compound	symmetry	system	method	remark	result
low-density amorphous InGaZnO4 (4.75 g/cm³)	-	O atom (neighbours Zn at 1.89 Å (which has 3 O), Zn at 1.96 Å (4 O), Zn at 2.00 Å (4 O), Zn at 2.04 Å (4 O); 2.74 Å from the defect) at an O vacancy (charge +2; the missing O was bonded to 1 In and 3 Zn; nearest metals Zn at 2.0 Å, Zn at 2.5 Å, In at 2.5 Å, Zn at 2.9 Å and Zn at 3.2 Å)	DFT-r2SCAN	not checked against measurements; a learned potential made the glass; without the cell's charged background, about 0.2 eV higher per unit of positive charge; with the core hole its sign may differ	O 1s binding energy shift without final-state effects, relative to the O average in the defect-free film 0.26 eV; initial-state O 1s core-level shift (CLS) from the same atom's binding energy in the pristine structure 0.35 eV
monoclinic ZrO2	P21/c	C on O's site next to Si on Zr's site, charge +3, spin 1/2, on the O site with 3 Zr at a mean 2.09 Å, about C1 symmetry, nucleus: O with 1 C at 1.33 Å and 2 Zr at 2.13 to 2.35 Å, 1.33 Å from the atom with the most spin	DFT-HSE06	-	p-orbital spin population in the atom's PAW sphere 0.090 electrons
reaction RhCp(CO)2* → Rh(cyclo[CCHCHCHCH])(CO)2* + H* on Rh(211) precovered with 1.7 (Cp) per nm²	-	1.78 nm² cell	harmonic transition-state theory on RPBE//rev-vdW-DF2	the layer rearranges into a higher form than its reference, and a lower one may exist; an adsorbate's ring lies on the surface, and has nearly left its metal; the search may have missed a lower arrangement of the layer; the barrier may be too low, as DFT didn't follow the whole path; DFT didn't follow the whole path; the saddle is mainly another motion than the bond's breaking; may be too fast, as any rise to the separated fragments isn't counted	log10 of the forward rate constant in s⁻¹ at 200 °C 6.0; log10 of the forward rate constant in s⁻¹ at 300 °C 7.3; log10 of the forward rate constant in s⁻¹ at 400 °C 8.3
W(001)/o-Hf0.5Zr0.5O2/W(001) capacitor with an excess of 6.0 O/nm²	-	Hf atom (bonded to 6 O at 2.01 to 2.20 Å and 1 H at 2.30 Å; bonded to the added H; 3.0 Å into the orthorhombic Hf0.5Zr0.5O2 from the electrode's outer plane that the polarization points away from) at interstitial H (0.9 Å outside the electrode's outer plane that the polarization points away from) in a stack	PBEsol ΔSCF on r2SCAN geometries	atoms' shifts narrowly missed their lab check; one small model of the interface; the stack has a lower, rebuilt form; the shift's zero is unsure by a few tenths of an eV; the frozen core made Hf's shifts 21% too large in test molecules	Hf 4f core-level binding energy shift, referenced to the mean line 3 to 5.5 Å from the metal in orthorhombic Hf0.5Zr0.5O2 without the defect -0.06 eV; initial-state part of the Hf 4f shift (relative to the mean line 3 to 5.5 Å from the metal in the orthorhombic Hf0.5Zr0.5O2 without the defect) 0.02 eV; final-state (screening) part of the Hf 4f shift (relative to the mean line 3 to 5.5 Å from the metal in the orthorhombic Hf0.5Zr0.5O2 without the defect) -0.08 eV
α-Al2O3	R-3c	Y on Al's site next to interstitial H, charge 0, spin 1/2, about C1 symmetry, nucleus: Al with 6 O at 1.87 to 1.97 Å and 1 H at 1.91 Å, 1.91 Å from the atom with the most spin	DFT-HSE06	this charge is never the stable one; the sign means little, as η is near 1	²⁷Al nuclear quadrupole coupling constant (NQCC) -1.73 MHz; η_EFG 0.99
HfO2	Pca21	F on O's site next to La on Hf's site, charge -1, spin 1/2, on the O site with 3 Hf at a mean 2.10 Å, about C1 symmetry	DFT-HSE06	this charge is never the stable one; the electron may be partly the host's own	sum of F atomic spin populations 0.01 electrons; sum of Hf atomic spin populations 0.62 electrons; sum of La atomic spin populations 0.00 electrons; sum of O atomic spin populations 0.36 electrons
α-cristobalite SiO2(101) with 4.9 single silanols per nm²	-	reaction O-Fe(C5H5)* + H2S → O-Fe(SH)* + CpH (co-reactant's ligand exchange; following O-H* + FeCp2 → O-Fe(C5H5)* + CpH; the grafted Fe is bonded to one O and one OH of the surface), 1.63 nm² cell	rev-vdW-DF2//r2SCAN+rVV10	not checked against measurements	E_ads before reaction (negative = bound) -0.49 eV; reaction energy from separated reactants to separated products 0.15 eV; E(separated products, best site found) − E(separated reactants) 0.03 eV; energy of reaction from isolated reactants to adsorbed products, before any product desorbs -0.89 eV; E_des of the gaseous product 1.04 eV
F occupying the oxygen site in amorphous 1:2:1 In-Ga-Zn oxide	-	at an O site originally bonded to Ga at 1.95 Å, Ga at 1.98 Å, Zn at 2.03 Å, In at 2.16 Å, Fermi level at the conduction band minimum, against ½F2 and ½O2	HISS	a learned potential made the glass; not checked against measurements; one site in one model	defect formation energy E^f[X^q] for q = +1 -0.72 eV